DFT results

When MoWS2Te2 (P-6m2, no. 187) is calculated with rVV10 (remark: doubtful), the Voigt–Reuss–Hill shear modulus is 32.53 GPa, the Young's modulus E in the Hill approximation is 80.13 GPa, the C11 is 165.2 GPa, the C12 is 40.57 GPa, the C13 is 13.48 GPa and the C33 is 54.78 GPa.
We ran CHGNet 0.3.0 (machine-learned potential) on W2SnO8 (Cmmm, no. 65) and found that its Voigt–Reuss–Hill shear modulus is 99.04 GPa, its Young's modulus E in the Hill approximation is 260.6 GPa, its Poisson's ratio (Voigt–Reuss–Hill average) is 0.316, its polycrystalline P-wave velocity is 6.959 km/s, its speed of sound (shear waves, polycrystal) is 3.610 km/s and its Debye temperature ΘD from the average sound velocity is 522.5 K.
When W2Se3Te (Pmm2) is calculated with PET-OMat-S+D3(BJ) (machine-learned potential), the Voigt–Reuss–Hill shear modulus is 34.12 GPa, the Young's modulus E in the Hill approximation is 84.36 GPa, the energy difference ΔE with respect to the Pmn21 ordered configuration is 1.121 meV per atom and the Poisson's ratio (Voigt–Reuss–Hill average) is 0.236.
When nitratine (NaNO3) is calculated with SevenNet-0 (machine-learned potential), the Voigt–Reuss–Hill shear modulus is 11.90 GPa, the Young's modulus E in the Hill approximation is 31.20 GPa, the Poisson's ratio (Voigt–Reuss–Hill average) is 0.311, the polycrystalline P-wave velocity is 4.478 km/s, the speed of sound (shear waves, polycrystal) is 2.344 km/s and the Debye temperature ΘD from the average sound velocity is 331.7 K. Experiment gives NaNO3 (R-3c) a shear modulus of 12 GPa (nitratine, single crystal, 298 K, isotropic average) and a longitudinal speed of sound of 5.31 km/s (298 K).